Relaxed structures from a DFT study of Ni at the Σ27 (115)[1-10] symmetric tilt grain boundary in fcc Cu

They can include metastable forms and reference structures, such as a clean host or a free molecule. Learned potentials proposed many of the starting structures, and made any amorphous part.

A periodic cell (Cu215Ni), relaxed in r2SCAN with the first 30 atoms held:
216
Lattice="7.5851 0 0 0 13.1378 0 0 0 24.9664" pbc="T T T"
Cu 0 7.559 0.283
Cu 2.528 7.559 0.283
Cu 5.057 7.559 0.283
Cu 1.264 2.945 0.716
Cu 3.793 2.945 0.716
Cu 6.321 2.945 0.716
Cu 1.264 5.498 1.005
Cu 3.793 5.498 1.005
Cu 6.321 5.498 1.005
Cu 0 10.713 0.956
Cu 2.528 10.713 0.956
Cu 5.057 10.713 0.956
Cu 1.264 12.79 1.396
Cu 3.793 12.79 1.396
Cu 6.321 12.79 1.396
Cu 1.264 6.221 23.57
Cu 3.793 6.221 23.57
Cu 6.321 6.221 23.57
Cu 0 4.144 24.01
Cu 2.528 4.144 24.01
Cu 5.057 4.144 24.01
Cu 1.264 12.067 23.961
Cu 3.793 12.067 23.961
Cu 6.321 12.067 23.961
Cu 1.264 9.514 24.25
Cu 3.793 9.514 24.25
Cu 6.321 9.514 24.25
Cu 0 0.99 24.683
Cu 2.528 0.99 24.683
Cu 5.057 0.99 24.683
Cu 1.262 8.719 2.036
Cu 3.79 8.719 2.035
Cu 6.319 8.719 2.035
Cu 0.003 1.59 2.289
Cu 2.532 1.59 2.289
Cu 5.06 1.59 2.289
Cu 2.526 4.087 2.634
Cu 5.055 4.087 2.635
Cu 7.583 4.087 2.635
Cu 2.522 6.678 3.005
Cu 5.051 6.678 3.006
Cu 7.579 6.678 3.005
Cu 1.262 10.974 3.091
Cu 3.791 10.974 3.092
Cu 6.319 10.974 3.092
Cu 1.266 0.131 3.821
Cu 3.794 0.131 3.822
Cu 6.323 0.131 3.822
Cu 1.262 2.541 4.239
Cu 3.79 2.541 4.239
Cu 6.318 2.541 4.239
Cu 2.522 9.142 4.175
Cu 5.05 9.141 4.173
Cu 7.579 9.142 4.175
Cu 1.256 4.976 4.603
Cu 3.785 4.976 4.603
Cu 6.313 4.976 4.603
Cu 1.251 7.335 5.237
Cu 3.78 7.335 5.237
Cu 6.308 7.335 5.237
Cu 2.524 11.629 5.171
Cu 5.053 11.63 5.172
Cu 7.583 11.629 5.171
Cu 2.524 0.903 5.822
Cu 5.053 0.904 5.822
Cu 7.581 0.903 5.823
Cu 2.518 3.288 6.246
Cu 5.046 3.289 6.245
Cu 7.575 3.288 6.246
Cu 1.254 9.857 6.244
Cu 3.783 9.858 6.244
Cu 6.31 9.858 6.244
Cu 2.512 5.672 6.669
Cu 5.04 5.673 6.67
Cu 7.569 5.672 6.669
Cu 2.511 8.086 7.318
Cu 5.039 8.088 7.319
Cu 7.567 8.086 7.318
Cu 1.257 12.382 7.259
Cu 3.784 12.382 7.257
Cu 6.315 12.382 7.257
Cu 1.253 1.602 7.889
Cu 3.78 1.603 7.89
Cu 6.311 1.602 7.89
Cu 1.246 4.035 8.252
Cu 3.773 4.035 8.253
Cu 6.304 4.035 8.253
Cu 2.515 10.573 8.312
Cu 5.042 10.574 8.314
Cu 7.571 10.573 8.312
Cu 1.24 6.447 8.666
Cu 3.769 6.447 8.667
Cu 6.297 6.446 8.667
Cu 1.245 8.744 9.395
Cu 3.772 8.742 9.395
Cu 6.302 8.743 9.395
Cu 2.51 13.05 9.506
Cu 5.045 13.036 9.484
Cu 7.581 13.049 9.505
Cu 2.505 2.489 9.862
Cu 5.039 2.492 9.856
Cu 7.573 2.488 9.863
Cu 2.503 4.989 10.199
Cu 5.031 4.988 10.199
Cu 7.56 4.989 10.199
Cu 1.248 10.998 10.449
Cu 3.774 10.996 10.451
Cu 6.306 10.996 10.451
Cu 1.245 6.927 11.087
Cu 3.774 6.928 11.088
Cu 6.302 6.928 11.088
Ni 1.249 1.095 11.491
Cu 3.768 1.084 11.479
Cu 6.313 1.083 11.478
Cu 2.507 9.003 11.529
Cu 5.036 9.005 11.53
Cu 7.564 9.003 11.529
Cu 1.239 3.628 11.767
Cu 3.768 3.637 11.773
Cu 6.296 3.636 11.773
Cu 2.505 12.175 12.189
Cu 5.039 12.165 12.193
Cu 7.574 12.176 12.188
Cu 2.509 5.594 12.768
Cu 5.039 5.591 12.769
Cu 7.569 5.594 12.767
Cu 1.241 10.213 13.192
Cu 3.768 10.213 13.194
Cu 6.3 10.213 13.193
Cu 2.499 2.42 13.425
Cu 5.032 2.431 13.438
Cu 7.565 2.42 13.425
Cu 1.251 7.656 13.488
Cu 3.78 7.654 13.488
Cu 6.307 7.654 13.488
Cu 1.243 0.355 13.87
Cu 3.773 0.355 13.876
Cu 6.3 0.354 13.875
Cu 1.247 4.425 14.513
Cu 3.773 4.425 14.514
Cu 6.306 4.425 14.514
Cu 2.503 11.559 14.772
Cu 5.031 11.559 14.771
Cu 7.56 11.558 14.771
Cu 2.514 9.066 15.114
Cu 5.042 9.064 15.114
Cu 7.57 9.066 15.114
Cu 2.518 6.472 15.481
Cu 5.046 6.468 15.483
Cu 7.575 6.472 15.481
Cu 1.241 2.172 15.565
Cu 3.768 2.174 15.566
Cu 6.3 2.174 15.566
Cu 1.236 13.018 16.297
Cu 3.765 13.018 16.3
Cu 6.294 13.018 16.299
Cu 2.513 4.004 16.652
Cu 5.042 4.004 16.654
Cu 7.571 4.004 16.652
Cu 1.247 10.608 16.719
Cu 3.776 10.608 16.72
Cu 6.303 10.608 16.719
Cu 1.256 8.172 17.081
Cu 3.784 8.171 17.081
Cu 6.313 8.172 17.081
Cu 2.508 1.52 17.646
Cu 5.037 1.521 17.647
Cu 7.565 1.52 17.646
Cu 1.258 5.812 17.715
Cu 3.785 5.812 17.714
Cu 6.315 5.812 17.714
Cu 2.509 12.244 18.298
Cu 5.038 12.244 18.297
Cu 7.567 12.244 18.298
Cu 1.253 3.29 18.722
Cu 3.781 3.289 18.722
Cu 6.31 3.29 18.722
Cu 2.519 9.858 18.723
Cu 5.048 9.858 18.723
Cu 7.576 9.858 18.722
Cu 2.527 7.473 19.148
Cu 5.056 7.472 19.146
Cu 7.584 7.473 19.147
Cu 1.249 0.766 19.729
Cu 3.777 0.766 19.729
Cu 6.306 0.766 19.729
Cu 2.526 5.059 19.798
Cu 5.055 5.059 19.797
Cu 7.583 5.059 19.798
Cu 1.255 11.544 20.362
Cu 3.783 11.544 20.362
Cu 6.311 11.544 20.361
Cu 1.262 9.109 20.728
Cu 3.791 9.108 20.727
Cu 6.319 9.108 20.727
Cu 2.521 2.573 20.791
Cu 5.05 2.573 20.79
Cu 7.578 2.573 20.791
Cu 1.271 6.699 21.147
Cu 3.799 6.699 21.146
Cu 6.327 6.699 21.146
Cu 1.263 4.404 21.877
Cu 3.792 4.404 21.877
Cu 6.32 4.404 21.877
Cu 2.521 0.106 21.961
Cu 5.049 0.106 21.96
Cu 7.578 0.106 21.96
Cu 2.526 10.655 22.331
Cu 5.054 10.655 22.331
Cu 7.582 10.655 22.33
Cu 0.004 8.159 22.677
Cu 2.533 8.16 22.677
Cu 5.061 8.159 22.676
Cu 1.262 2.147 22.929
Cu 3.79 2.147 22.929
Cu 6.318 2.147 22.929

A periodic cell (Cu215Ni), relaxed in r2SCAN with the first 30 atoms held:
216
Lattice="7.5851 0 0 0 13.1378 0 0 0 24.9664" pbc="T T T"
Cu 0 7.559 0.283
Cu 2.528 7.559 0.283
Cu 5.057 7.559 0.283
Cu 1.264 2.945 0.716
Cu 3.793 2.945 0.716
Cu 6.321 2.945 0.716
Cu 1.264 5.498 1.005
Cu 3.793 5.498 1.005
Cu 6.321 5.498 1.005
Cu 0 10.713 0.956
Cu 2.528 10.713 0.956
Cu 5.057 10.713 0.956
Cu 1.264 12.79 1.396
Cu 3.793 12.79 1.396
Cu 6.321 12.79 1.396
Cu 1.264 6.221 23.57
Cu 3.793 6.221 23.57
Cu 6.321 6.221 23.57
Cu 0 4.144 24.01
Cu 2.528 4.144 24.01
Cu 5.057 4.144 24.01
Cu 1.264 12.067 23.961
Cu 3.793 12.067 23.961
Cu 6.321 12.067 23.961
Cu 1.264 9.514 24.25
Cu 3.793 9.514 24.25
Cu 6.321 9.514 24.25
Cu 0 0.99 24.683
Cu 2.528 0.99 24.683
Cu 5.057 0.99 24.683
Cu 1.262 8.718 2.037
Cu 3.79 8.719 2.036
Cu 6.318 8.719 2.037
Cu 0.003 1.591 2.289
Cu 2.532 1.591 2.289
Cu 5.06 1.591 2.289
Cu 2.526 4.088 2.635
Cu 5.054 4.087 2.635
Cu 7.583 4.088 2.635
Cu 2.522 6.678 3.007
Cu 5.05 6.678 3.004
Cu 7.578 6.678 3.006
Cu 1.263 10.973 3.09
Cu 3.791 10.974 3.09
Cu 6.32 10.973 3.09
Cu 1.267 0.131 3.819
Cu 3.795 0.131 3.819
Cu 6.323 0.131 3.82
Cu 1.262 2.542 4.239
Cu 3.79 2.541 4.24
Cu 6.318 2.541 4.24
Cu 2.522 9.144 4.177
Cu 5.05 9.144 4.177
Cu 7.579 9.144 4.177
Cu 1.256 4.977 4.605
Cu 3.784 4.976 4.604
Cu 6.313 4.977 4.604
Cu 1.251 7.336 5.238
Cu 3.78 7.336 5.237
Cu 6.307 7.337 5.237
Cu 2.526 11.629 5.166
Cu 5.054 11.628 5.167
Cu 7.583 11.629 5.167
Cu 2.523 0.905 5.819
Cu 5.052 0.903 5.819
Cu 7.581 0.905 5.819
Cu 2.518 3.289 6.246
Cu 5.046 3.288 6.246
Cu 7.575 3.29 6.246
Cu 1.254 9.862 6.248
Cu 3.781 9.862 6.249
Cu 6.312 9.862 6.249
Cu 2.512 5.674 6.671
Cu 5.04 5.674 6.669
Cu 7.568 5.674 6.671
Cu 1.258 12.382 7.247
Cu 3.785 12.38 7.248
Cu 6.316 12.38 7.248
Cu 2.511 8.089 7.317
Cu 5.039 8.089 7.317
Cu 7.568 8.089 7.318
Cu 1.251 1.601 7.887
Cu 3.779 1.601 7.887
Cu 6.309 1.601 7.886
Cu 1.246 4.04 8.253
Cu 3.775 4.039 8.252
Cu 6.301 4.039 8.253
Cu 2.509 10.583 8.323
Cu 5.043 10.579 8.313
Cu 7.578 10.582 8.322
Cu 1.241 6.454 8.669
Cu 3.769 6.451 8.669
Cu 6.297 6.45 8.668
Cu 3.775 8.748 9.39
Cu 6.303 8.748 9.39
Cu 1.247 8.756 9.394
Cu 2.509 13.023 9.483
Cu 5.045 13.04 9.476
Cu 7.58 13.022 9.482
Cu 2.511 2.492 9.853
Cu 5.038 2.491 9.854
Cu 7.566 2.492 9.853
Cu 2.503 4.994 10.201
Cu 5.031 4.992 10.202
Cu 7.56 4.995 10.201
Cu 3.768 11.003 10.444
Cu 6.312 11.003 10.443
Ni 1.247 10.996 10.452
Cu 1.245 6.941 11.088
Cu 3.772 6.939 11.089
Cu 6.302 6.938 11.089
Cu 1.248 1.07 11.471
Cu 3.776 1.072 11.474
Cu 6.305 1.072 11.474
Cu 2.503 9.028 11.515
Cu 5.036 9.016 11.522
Cu 7.568 9.028 11.514
Cu 1.239 3.63 11.769
Cu 3.767 3.633 11.771
Cu 6.296 3.633 11.771
Cu 2.506 12.145 12.19
Cu 5.039 12.149 12.198
Cu 7.571 12.146 12.19
Cu 2.509 5.595 12.764
Cu 5.039 5.592 12.765
Cu 7.569 5.595 12.764
Cu 1.239 10.205 13.195
Cu 3.768 10.199 13.203
Cu 6.298 10.199 13.202
Cu 2.503 2.429 13.437
Cu 5.032 2.427 13.436
Cu 7.561 2.429 13.437
Cu 1.251 7.656 13.486
Cu 3.778 7.652 13.486
Cu 6.309 7.653 13.486
Cu 1.244 0.35 13.871
Cu 3.77 0.35 13.872
Cu 6.303 0.351 13.873
Cu 1.247 4.428 14.514
Cu 3.774 4.428 14.513
Cu 6.305 4.428 14.513
Cu 2.502 11.554 14.773
Cu 5.031 11.555 14.77
Cu 7.559 11.554 14.774
Cu 2.512 9.061 15.119
Cu 5.042 9.059 15.117
Cu 7.571 9.06 15.119
Cu 2.518 6.47 15.484
Cu 5.047 6.469 15.482
Cu 7.575 6.47 15.484
Cu 1.242 2.171 15.567
Cu 3.771 2.172 15.568
Cu 6.298 2.172 15.568
Cu 1.236 13.016 16.299
Cu 3.766 13.016 16.299
Cu 6.292 13.016 16.299
Cu 2.514 4.003 16.652
Cu 5.042 4.005 16.653
Cu 7.57 4.003 16.652
Cu 1.246 10.606 16.721
Cu 3.776 10.606 16.72
Cu 6.303 10.606 16.721
Cu 1.255 8.17 17.086
Cu 3.784 8.17 17.084
Cu 6.312 8.17 17.084
Cu 2.509 1.519 17.647
Cu 5.037 1.519 17.648
Cu 7.565 1.519 17.647
Cu 1.258 5.81 17.716
Cu 3.786 5.811 17.716
Cu 6.315 5.811 17.716
Cu 2.51 12.243 18.297
Cu 5.037 12.242 18.299
Cu 7.566 12.243 18.297
Cu 1.253 3.289 18.721
Cu 3.782 3.289 18.722
Cu 6.31 3.289 18.721
Cu 2.519 9.857 18.723
Cu 5.047 9.856 18.725
Cu 7.575 9.857 18.724
Cu 2.527 7.471 19.149
Cu 5.055 7.471 19.149
Cu 7.584 7.471 19.149
Cu 1.249 0.765 19.729
Cu 3.778 0.765 19.73
Cu 6.306 0.765 19.73
Cu 2.527 5.058 19.798
Cu 5.055 5.058 19.799
Cu 7.583 5.058 19.798
Cu 1.254 11.544 20.362
Cu 3.782 11.543 20.363
Cu 6.311 11.543 20.362
Cu 1.262 9.108 20.728
Cu 3.79 9.108 20.728
Cu 6.319 9.108 20.728
Cu 2.522 2.573 20.79
Cu 5.05 2.573 20.791
Cu 7.578 2.573 20.79
Cu 1.271 6.698 21.147
Cu 3.799 6.698 21.148
Cu 6.328 6.698 21.147
Cu 1.263 4.403 21.877
Cu 3.791 4.403 21.877
Cu 6.32 4.403 21.877
Cu 2.521 0.106 21.961
Cu 5.049 0.106 21.961
Cu 7.578 0.106 21.961
Cu 2.525 10.655 22.331
Cu 5.054 10.655 22.331
Cu 7.582 10.655 22.331
Cu 0.005 8.159 22.677
Cu 2.533 8.159 22.677
Cu 5.061 8.159 22.677
Cu 1.262 2.146 22.928
Cu 3.79 2.147 22.929
Cu 6.318 2.147 22.929

A slab (Cu215Ni), relaxed in r2SCAN with the first 30 atoms held:
216
Lattice="7.5851 0 0 0 13.1378 0 0 0 37.52" pbc="T T F"
Cu 1.266 6.223 17.369
Cu 3.794 6.223 17.369
Cu 6.323 6.223 17.369
Cu 1.266 12.188 17.697
Cu 3.794 12.188 17.697
Cu 6.323 12.188 17.697
Cu 0.002 4.132 17.846
Cu 2.53 4.132 17.846
Cu 5.058 4.132 17.846
Cu 1.266 9.626 17.923
Cu 3.794 9.626 17.923
Cu 6.323 9.626 17.923
Cu 0.002 1.092 18.563
Cu 2.53 1.092 18.563
Cu 5.058 1.092 18.563
Cu 0.002 7.661 18.952
Cu 2.53 7.661 18.952
Cu 5.058 7.661 18.952
Cu 1.266 3.057 19.593
Cu 3.794 3.057 19.593
Cu 6.323 3.057 19.593
Cu 0.002 10.701 19.669
Cu 2.53 10.701 19.669
Cu 5.058 10.701 19.669
Cu 1.266 5.619 19.819
Cu 3.794 5.619 19.819
Cu 6.323 5.619 19.819
Cu 1.266 12.792 20.146
Cu 3.794 12.792 20.146
Cu 6.323 12.792 20.146
Cu 2.512 5.334 6.495
Cu 5.04 5.334 6.495
Cu 7.569 5.334 6.495
Cu 1.252 9.743 7.047
Cu 3.78 9.743 7.047
Cu 6.308 9.743 7.047
Cu 2.515 2.805 7.161
Cu 5.043 2.805 7.161
Cu 7.571 2.805 7.161
Cu 1.255 0.557 7.466
Cu 3.784 0.557 7.466
Cu 6.312 0.557 7.466
Cu 1.25 7.217 7.538
Cu 3.778 7.217 7.538
Cu 6.306 7.217 7.538
Cu 2.515 11.55 8.202
Cu 5.043 11.55 8.202
Cu 7.572 11.55 8.202
Cu 1.249 4.642 8.419
Cu 3.777 4.642 8.419
Cu 6.306 4.642 8.419
Cu 2.517 8.92 8.934
Cu 5.045 8.92 8.934
Cu 7.573 8.921 8.934
Cu 1.249 2.26 9.215
Cu 3.777 2.26 9.215
Cu 6.305 2.26 9.215
Cu 2.516 6.473 9.625
Cu 5.044 6.473 9.625
Cu 7.572 6.473 9.625
Cu 1.251 13.012 9.818
Cu 3.779 13.012 9.818
Cu 6.307 13.012 9.818
Cu 1.256 10.632 10.334
Cu 3.785 10.632 10.334
Cu 6.313 10.632 10.334
Cu 2.516 3.999 10.491
Cu 5.044 3.999 10.491
Cu 7.572 3.999 10.491
Cu 1.256 8.223 10.974
Cu 3.784 8.223 10.974
Cu 6.312 8.223 10.974
Cu 2.517 1.516 11.254
Cu 5.046 1.516 11.254
Cu 7.574 1.516 11.254
Cu 1.258 5.773 11.681
Cu 3.786 5.773 11.681
Cu 6.314 5.773 11.681
Cu 2.521 12.273 11.888
Cu 5.05 12.273 11.888
Cu 7.578 12.273 11.888
Cu 2.526 9.913 12.443
Cu 5.054 9.913 12.443
Cu 7.583 9.913 12.442
Cu 1.259 3.221 12.522
Cu 3.787 3.221 12.522
Cu 6.316 3.221 12.522
Cu 2.527 7.494 12.996
Cu 5.055 7.494 12.996
Cu 7.584 7.494 12.996
Cu 1.257 0.788 13.368
Cu 3.785 0.788 13.368
Cu 6.314 0.788 13.368
Cu 0 4.984 13.67
Cu 2.528 4.984 13.67
Cu 5.057 4.984 13.67
Cu 1.263 11.582 14.011
Cu 3.792 11.582 14.012
Cu 6.32 11.582 14.011
Cu 1.267 9.147 14.482
Cu 3.795 9.147 14.482
Cu 6.324 9.147 14.482
Cu 2.526 2.526 14.599
Cu 5.054 2.526 14.599
Cu 7.583 2.526 14.6
Cu 1.269 6.677 14.953
Cu 3.797 6.677 14.954
Cu 6.326 6.677 14.953
Cu 2.524 0.129 15.626
Cu 5.053 0.129 15.626
Cu 7.581 0.129 15.626
Cu 1.265 4.363 15.724
Cu 3.793 4.363 15.724
Cu 6.321 4.363 15.724
Cu 0.001 10.745 16.03
Cu 2.529 10.745 16.03
Cu 5.058 10.745 16.03
Cu 0.006 8.187 16.425
Cu 2.534 8.187 16.424
Cu 5.063 8.187 16.425
Cu 1.263 2.1 16.736
Cu 3.791 2.099 16.736
Cu 6.319 2.1 16.737
Cu 1.263 8.669 20.778
Cu 3.791 8.667 20.779
Cu 6.32 8.669 20.778
Cu 0.006 1.618 21.091
Cu 2.534 1.618 21.092
Cu 5.063 1.618 21.092
Cu 0.001 4.176 21.486
Cu 2.53 4.176 21.486
Cu 5.058 4.176 21.486
Cu 1.265 10.932 21.792
Cu 3.793 10.932 21.792
Cu 6.321 10.932 21.792
Cu 2.524 6.697 21.89
Cu 5.053 6.697 21.889
Cu 7.581 6.697 21.89
Cu 1.269 0.109 22.562
Cu 3.797 0.109 22.562
Cu 6.325 0.109 22.562
Cu 2.526 9.094 22.915
Cu 5.055 9.094 22.915
Cu 7.583 9.094 22.915
Cu 1.267 2.579 23.035
Cu 3.795 2.579 23.035
Cu 6.324 2.579 23.035
Cu 1.264 5.012 23.506
Cu 3.792 5.013 23.505
Cu 6.321 5.012 23.505
Cu 0 11.554 23.845
Cu 2.528 11.555 23.845
Cu 5.056 11.555 23.845
Cu 1.257 7.355 24.145
Cu 3.786 7.356 24.147
Cu 6.314 7.355 24.145
Cu 2.526 0.927 24.521
Cu 5.057 0.927 24.521
Cu 7.584 0.927 24.518
Cu 1.259 9.789 24.99
Cu 3.787 9.79 24.991
Cu 6.316 9.79 24.99
Cu 2.526 3.344 25.075
Cu 5.056 3.344 25.075
Cu 7.584 3.345 25.074
Cu 2.521 5.703 25.63
Cu 5.052 5.703 25.629
Cu 7.579 5.703 25.629
Cu 1.257 12.345 25.835
Cu 3.786 12.344 25.833
Cu 6.315 12.345 25.834
Cu 2.518 8.085 26.258
Cu 5.047 8.085 26.258
Cu 7.575 8.085 26.258
Cu 1.25 1.657 26.545
Cu 3.786 1.654 26.54
Cu 6.321 1.657 26.546
Cu 2.515 10.571 27.019
Cu 5.045 10.57 27.019
Cu 7.573 10.573 27.02
Cu 1.252 4.058 27.191
Cu 3.786 4.065 27.182
Cu 6.32 4.056 27.19
Cu 1.252 6.444 27.695
Cu 3.78 6.447 27.695
Cu 6.308 6.443 27.695
Cu 2.517 13.044 27.886
Cu 5.045 13.044 27.886
Cu 7.574 13.059 27.889
Cu 1.249 8.832 28.295
Cu 3.777 8.833 28.295
Cu 6.306 8.832 28.294
Cu 2.509 2.354 28.569
Cu 5.053 2.355 28.57
Ni 7.575 2.357 28.581
Cu 1.249 11.216 29.088
Cu 3.778 11.214 29.089
Cu 6.308 11.215 29.088
Cu 2.518 4.989 29.313
Cu 5.041 4.988 29.312
Cu 7.573 4.97 29.295
Cu 1.243 0.665 29.958
Cu 3.779 0.661 29.963
Cu 6.316 0.666 29.958
Cu 1.253 7.131 30.043
Cu 3.784 7.132 30.047
Cu 6.314 7.13 30.042
Cu 2.516 9.38 30.348
Cu 5.044 9.381 30.348
Cu 7.572 9.381 30.348
Cu 1.248 3.175 30.449
Cu 6.313 3.175 30.448
Cu 3.78 3.178 30.455
Cu 2.512 11.921 31.005
Cu 5.044 11.922 31.004
Cu 7.57 11.918 31.009

A slab (Cu215Ni), relaxed in r2SCAN with the first 30 atoms held:
216
Lattice="7.5851 0 0 0 13.1378 0 0 0 37.52" pbc="T T F"
Cu 1.266 6.223 17.369
Cu 3.794 6.223 17.369
Cu 6.323 6.223 17.369
Cu 1.266 12.188 17.697
Cu 3.794 12.188 17.697
Cu 6.323 12.188 17.697
Cu 0.002 4.132 17.846
Cu 2.53 4.132 17.846
Cu 5.058 4.132 17.846
Cu 1.266 9.626 17.923
Cu 3.794 9.626 17.923
Cu 6.323 9.626 17.923
Cu 0.002 1.092 18.563
Cu 2.53 1.092 18.563
Cu 5.058 1.092 18.563
Cu 0.002 7.661 18.952
Cu 2.53 7.661 18.952
Cu 5.058 7.661 18.952
Cu 1.266 3.057 19.593
Cu 3.794 3.057 19.593
Cu 6.323 3.057 19.593
Cu 0.002 10.701 19.669
Cu 2.53 10.701 19.669
Cu 5.058 10.701 19.669
Cu 1.266 5.619 19.819
Cu 3.794 5.619 19.819
Cu 6.323 5.619 19.819
Cu 1.266 12.792 20.146
Cu 3.794 12.792 20.146
Cu 6.323 12.792 20.146
Cu 2.513 5.335 6.495
Cu 5.041 5.335 6.495
Cu 7.569 5.335 6.495
Cu 1.252 9.743 7.047
Cu 3.78 9.743 7.047
Cu 6.309 9.743 7.047
Cu 2.515 2.805 7.161
Cu 5.043 2.805 7.161
Cu 7.572 2.805 7.161
Cu 1.256 0.557 7.466
Cu 3.784 0.557 7.466
Cu 6.312 0.557 7.466
Cu 1.25 7.218 7.538
Cu 3.779 7.218 7.538
Cu 6.307 7.218 7.538
Cu 2.515 11.55 8.202
Cu 5.044 11.55 8.202
Cu 7.572 11.55 8.202
Cu 1.249 4.642 8.419
Cu 3.778 4.642 8.419
Cu 6.306 4.642 8.419
Cu 2.517 8.921 8.934
Cu 5.045 8.921 8.934
Cu 7.574 8.921 8.934
Cu 1.249 2.26 9.215
Cu 3.777 2.26 9.215
Cu 6.306 2.26 9.215
Cu 2.516 6.473 9.625
Cu 5.044 6.473 9.625
Cu 7.573 6.473 9.625
Cu 1.251 13.012 9.818
Cu 3.78 13.012 9.818
Cu 6.308 13.012 9.818
Cu 1.257 10.632 10.334
Cu 3.785 10.632 10.334
Cu 6.313 10.632 10.334
Cu 2.516 3.999 10.491
Cu 5.044 3.999 10.491
Cu 7.573 3.999 10.491
Cu 1.256 8.223 10.974
Cu 3.784 8.223 10.974
Cu 6.313 8.223 10.974
Cu 2.518 1.516 11.254
Cu 5.046 1.516 11.254
Cu 7.575 1.516 11.254
Cu 1.258 5.774 11.681
Cu 3.786 5.774 11.681
Cu 6.315 5.774 11.681
Cu 2.522 12.273 11.888
Cu 5.05 12.273 11.888
Cu 7.578 12.273 11.888
Cu 2.526 9.913 12.443
Cu 5.055 9.913 12.443
Cu 7.583 9.913 12.443
Cu 1.259 3.221 12.522
Cu 3.788 3.221 12.522
Cu 6.316 3.221 12.522
Cu 2.527 7.494 12.996
Cu 5.056 7.495 12.996
Cu 7.584 7.495 12.996
Cu 1.257 0.788 13.368
Cu 3.786 0.788 13.368
Cu 6.314 0.788 13.368
Cu 0 4.984 13.67
Cu 2.529 4.984 13.67
Cu 5.057 4.984 13.671
Cu 1.263 11.582 14.011
Cu 3.792 11.582 14.012
Cu 6.32 11.582 14.012
Cu 1.267 9.147 14.482
Cu 3.795 9.147 14.482
Cu 6.324 9.147 14.482
Cu 2.526 2.526 14.599
Cu 5.055 2.526 14.6
Cu 7.583 2.526 14.599
Cu 1.269 6.677 14.953
Cu 3.797 6.678 14.954
Cu 6.326 6.677 14.954
Cu 2.524 0.129 15.626
Cu 5.053 0.129 15.626
Cu 7.581 0.129 15.626
Cu 1.265 4.363 15.723
Cu 3.793 4.363 15.724
Cu 6.322 4.363 15.724
Cu 0.001 10.745 16.03
Cu 2.529 10.745 16.03
Cu 5.058 10.745 16.03
Cu 0.006 8.187 16.425
Cu 2.534 8.187 16.425
Cu 5.063 8.187 16.425
Cu 1.263 2.099 16.736
Cu 3.791 2.1 16.736
Cu 6.32 2.1 16.737
Cu 1.263 8.668 20.779
Cu 3.791 8.669 20.779
Cu 6.32 8.669 20.779
Cu 0.006 1.618 21.091
Cu 2.535 1.617 21.091
Cu 5.063 1.618 21.09
Cu 0.001 4.176 21.486
Cu 2.529 4.176 21.486
Cu 5.058 4.175 21.486
Cu 1.265 10.932 21.791
Cu 3.793 10.933 21.793
Cu 6.321 10.932 21.792
Cu 2.525 6.697 21.89
Cu 5.053 6.697 21.887
Cu 7.58 6.698 21.89
Cu 1.27 0.108 22.562
Cu 3.799 0.109 22.561
Cu 6.325 0.108 22.561
Cu 2.526 9.095 22.916
Cu 5.055 9.096 22.916
Cu 7.584 9.095 22.916
Cu 1.268 2.578 23.034
Cu 3.796 2.577 23.035
Cu 6.324 2.577 23.035
Cu 1.264 5.012 23.505
Cu 3.792 5.011 23.504
Cu 6.32 5.012 23.504
Cu 0 11.554 23.845
Cu 2.529 11.554 23.845
Cu 5.057 11.554 23.848
Cu 1.258 7.355 24.144
Cu 3.787 7.356 24.145
Cu 6.314 7.356 24.145
Cu 2.528 0.924 24.52
Cu 5.056 0.923 24.52
Cu 7.584 0.924 24.52
Cu 1.26 9.791 24.994
Cu 3.786 9.791 24.994
Cu 6.318 9.791 24.994
Cu 2.526 3.342 25.074
Cu 5.055 3.34 25.075
Cu 7.584 3.342 25.075
Cu 2.523 5.703 25.627
Cu 5.051 5.701 25.626
Cu 7.578 5.703 25.627
Cu 1.259 12.342 25.835
Cu 3.786 12.341 25.838
Cu 6.317 12.341 25.838
Cu 2.518 8.084 26.257
Cu 5.047 8.082 26.256
Cu 7.576 8.084 26.257
Cu 1.257 1.649 26.544
Cu 3.784 1.649 26.544
Cu 6.315 1.649 26.544
Cu 2.511 10.572 27.028
Cu 5.046 10.566 27.02
Cu 7.581 10.572 27.029
Cu 1.257 4.064 27.183
Cu 3.785 4.062 27.182
Cu 6.314 4.062 27.181
Cu 1.252 6.448 27.695
Cu 3.78 6.443 27.695
Cu 6.309 6.443 27.695
Cu 2.513 13.03 27.897
Cu 5.045 13.04 27.893
Cu 7.579 13.03 27.898
Cu 1.251 8.843 28.29
Cu 3.78 8.827 28.291
Cu 6.306 8.827 28.291
Cu 2.518 2.351 28.579
Cu 5.046 2.352 28.579
Cu 7.574 2.35 28.579
Ni 1.252 11.213 29.1
Cu 3.773 11.209 29.083
Cu 6.314 11.209 29.083
Cu 2.515 4.987 29.314
Cu 5.045 4.985 29.311
Cu 7.574 4.987 29.315
Cu 1.251 0.637 29.961
Cu 3.781 0.655 29.977
Cu 6.305 0.655 29.977
Cu 1.255 7.138 30.041
Cu 3.783 7.134 30.047
Cu 6.312 7.135 30.047
Cu 2.51 9.393 30.331
Cu 5.044 9.378 30.343
Cu 7.578 9.394 30.331
Cu 1.253 3.17 30.463
Cu 3.781 3.179 30.464
Cu 6.31 3.179 30.464
Cu 2.511 11.902 31
Cu 5.042 11.905 31.003
Cu 7.574 11.902 30.999
